crystal & case & functional & remark & result \\
\hline
stack of MoSe2, WSe2 and WSe2 (bottom to top) in AbA BaB CbC stacking & stacking listed bottom to top, anions in uppercase, layers strained to a common in-plane lattice constant & LDA & not checked against measurements & lattice constant a 3.250 Å; potential step ΔV (upper minus lower vacuum) 110.9 mV; vertical electric polarisation P_2D (upwards taken as positive) 0.982 pC/m \\
a 5-layer stack of WSe2 in AbA BcB CaC AcA CaC stacking & sites lettered from the bottom, anions in capitals & r2SCAN+rVV10 & - & lattice constant (fixed at the monolayer value) 3.303 Å \\
AbA BaB AcA CaC stacking configuration of 4-layer WS$_2$ & bottom-up stacking notation, uppercase anions & rev-vdW-DF2 & not checked against measurements & lattice constant (fixed at the monolayer value) 3.170 Å; interlayer binding energy per unit area per interface 22.73 meV/Å^2; potential step ΔV (upper minus lower vacuum) -61.3 mV; vertical electric polarisation P_2D (upwards taken as positive) -0.543 pC/m \\
parallel two-layer InSe with the top layer sliding from BccB to CaaC over an AbbA bottom layer & at 2 GPa vertical pressure, sites listed from the bottom up, capitals for anions & rev-vdW-DF2 & not checked against measurements & lattice constant (fixed at the monolayer value) 4.035 Å; change in the electrostatic potential rise from the vacuum below to the vacuum above 26.9 mV; reversible 2D polarisation P$_⊥$ (half the absolute change in perpendicular dipole moment per unit area) 0.119 pC/m; 2D elastic stiffness c$_{11}$ (single layer) 51.9 N/m; 2D elastic stiffness c$_{12}$ (single layer) 13.9 N/m \\
a CuInP2S6-type monolayer of CuInP2S6 & at -1% biaxial strain, relaxed from a polar start, dipole pointing up & r²SCAN & not checked against measurements & lattice constant a 6.053 Å; thickness between the outermost atomic planes 3.38 Å; vertical electric polarisation P_2D (upwards taken as positive) 4.420 pC/m; electrostatic potential difference (top vacuum minus bottom vacuum) 0.499 V; mean in-plane 2D stress (positive if tensile) -1.02 N/m \\
sliding α-In$_2$Se$_3$ vdW bilayer (outer cation planes fourfold coordinated, initial stacking AbBcA BaCcB, final stacking AbBcA CbAaC) & -4% equibiaxial strain, bottom-up stacking notation, uppercase anions & rev-vdW-DF2 & not checked against measurements; a layer's own planes slip at some shifts, so it may keep its form only by symmetry & a (constrained to the lattice constant of an identically strained monolayer) 3.894 Å; change in the electrostatic potential rise from the vacuum below to the vacuum above -43.6 mV; reversible 2D polarisation P$_⊥$ (half the absolute change in perpendicular dipole moment per unit area) 0.193 pC/m \\
stack of α-In2Se3-type Ga2Se3 (fourfold side down), α-In2Se3-type Ga2Se3 (fourfold side up) and α-In2Se3-type Ga2Se3 (fourfold side down) (bottom to top) in AbBcA BaCcB CaAbC stacking & bottom-up stacking notation, uppercase anions & r2SCAN+rVV10 & not checked against measurements & lattice constant (fixed at the monolayer value) 3.776 Å; magnitude of the electrostatic potential step across a lone α-In2Se3-type Ga2Se3 layer on this lattice 1.285 V; interlayer binding energy per unit area per interface 16.19 meV/Å^2; potential step ΔV (upper minus lower vacuum) -1262.9 mV; vertical electric polarisation P_2D (upwards taken as positive) -11.182 pC/m \\
6L-MoSe$_2$ in the AbA-BcB-AbA-BcB-AbA-BcB configuration & bottom-up stacking notation, uppercase anions & r2SCAN+rVV10 & - & lattice constant (fixed at the monolayer value) 3.302 Å; potential step ΔV (upper minus lower vacuum) -48.9 mV; vertical electric polarisation P_2D (upwards taken as positive) -0.433 pC/m \\
5-layer stack of BN in Ab Bc Ca Ab Bc stacking & bottom-up stacking notation, uppercase anions & r2SCAN+rVV10 & - & lattice constant (fixed at the monolayer value) 2.498 Å; potential step ΔV (upper minus lower vacuum) 488.2 mV; vertical electric polarisation P_2D (upwards taken as positive) 4.323 pC/m \\
antiparallel bilayer of WS2 on MoS2 sliding from AbA BaB to AbA CbC stacking & stacking listed bottom to top, anions in uppercase, layers strained to a common in-plane lattice constant & LDA & not checked against measurements & lattice constant a 3.126 Å; change in the electrostatic potential rise from the vacuum below to the vacuum above -2.7 mV; reversible 2D polarisation P$_⊥$ (half the absolute change in perpendicular dipole moment per unit area) 0.012 pC/m; activation energy for sliding away from AbA BaB stacking 31.06 meV per unit cell; areal energy barrier for lateral sliding out of the AbA BaB stacking order 3.671 meV/Å^2; energy barrier for sliding out of the AbA CbC configuration 3.50 meV per unit cell \\
stack of 5 MoS$_2$ monolayers arranged as AbA CaC AcA CaC AbA & bottom-up stacking notation, uppercase anions & rev-vdW-DF2 & not checked against measurements & lattice constant (fixed at the monolayer value) 3.163 Å; interlayer binding energy per unit area per interface 22.71 meV/Å^2; potential step ΔV (upper minus lower vacuum) 0.0 mV; vertical electric polarisation P_2D (upwards taken as positive) 0.000 pC/m \\
antiparallel bilayer of PtS2 on GaS sliding from AbbA BaC to AbbA CbA stacking & stacking listed bottom to top, anions in uppercase, layers strained to a common in-plane lattice constant & r2SCAN+rVV10 & not checked against measurements & lattice constant a 3.552 Å; biaxial strain in the GaS layer -0.69 %; biaxial strain in the PtS$_2$ layer 0.69 %; change in the electrostatic potential rise from the vacuum below to the vacuum above -90.1 mV; reversible 2D polarisation P$_⊥$ (half the absolute change in perpendicular dipole moment per unit area) 0.399 pC/m; interlayer binding energy (in AbbA CbA stacking) 16.76 meV/Å² \\
a 5-layer stack of H-MoTe2 in AbA BcB AbA BcB AbA stacking & sites lettered from the bottom, anions in capitals & LDA & not checked against measurements & lattice constant (fixed at the monolayer value) 3.465 Å; potential step ΔV (upper minus lower vacuum) 0.0 mV; vertical electric polarisation P_2D (upwards taken as positive) 0.000 pC/m \\
an antiparallel bilayer of HfSe2 sliding from AbC AcB to AbC BaC stacking & at +2% biaxial strain, sites lettered from the bottom, anions in capitals & r2SCAN+rVV10 & not checked against measurements & a (constrained to the lattice constant of an identically strained monolayer) 3.823 Å; change in the electrostatic potential rise from the vacuum below to the vacuum above -93.1 mV; reversible 2D polarisation P$_⊥$ (half the absolute change in perpendicular dipole moment per unit area) 0.412 pC/m; interlayer binding energy 15.75 meV/Å^2; sliding activation barrier E$_a$ 13.50 meV per unit cell; sliding energy barrier per unit area 1.066 meV/Å^2 \\
bilayer of WSSe (Se-W-S from the bottom) on WSSe (S-W-Se from the bottom) sliding from AbA BcB to AbA CaC stacking & bottom-up stacking notation, uppercase anions & LDA & not checked against measurements & lattice constant (fixed at the monolayer value) 3.191 Å; change in the electrostatic potential rise from the vacuum below to the vacuum above 98.3 mV; reversible 2D polarisation P$_⊥$ (half the absolute change in perpendicular dipole moment per unit area) 0.435 pC/m; sliding activation barrier E$_a$ 16.08 meV per unit cell; sliding energy barrier per unit area 1.824 meV/Å^2; max. interlayer shear stress 506 MPa \\
antiparallel bilayer of GaSe-type AlTe on InSe sliding from AbbA BaaB to AbbA CbbC stacking & stacking listed bottom to top, anions in uppercase, layers strained to a common in-plane lattice constant & rev-vdW-DF2 & not checked against measurements & lattice constant a 4.062 Å; change in the electrostatic potential rise from the vacuum below to the vacuum above 21.5 mV; reversible 2D polarisation P$_⊥$ (half the absolute change in perpendicular dipole moment per unit area) 0.095 pC/m \\
antiparallel bilayer of GaSe sliding from AbbA BaaB to AbbA CbbC stacking & bottom-up stacking notation, uppercase anions & optB86b-vdW & not checked against measurements & lattice constant (fixed at the monolayer value) 3.773 Å \\
anti-aligned bilayer SnSe$_2$ under interlayer sliding (initial stacking AbC AcB, final stacking AbC BaC) & bottom-up stacking notation, uppercase anions & r2SCAN+rVV10 & - & lattice constant (fixed at the monolayer value) 3.816 Å \\